Formula  Symmetry  System  Theory  Remark  ¹⁷O Fermi contact term [MHz]  A_dip(¹⁷O) (A∥ = A_iso + 2A_dip) [MHz]  ¹⁷O quadrupole coupling constant [MHz]  Asymmetry of the EFG tensor  Local spin population from Voronoi analysis [electrons]  Site-projected net spin of s character (PAW sphere) [electrons]
monoclinic HfO2  P21/c  Ca on Hf's site next to Nb on Hf's site, charge 0, spin 1/2, about C1 symmetry, nucleus: O with 2 Hf at 2.09 to 2.21 Å and 1 Ca at 2.27 Å, with the most spin  hybrid DFT (HSE06)  this charge is never the stable one  -42.9  -124  -15.1  0.13  0.843  0.011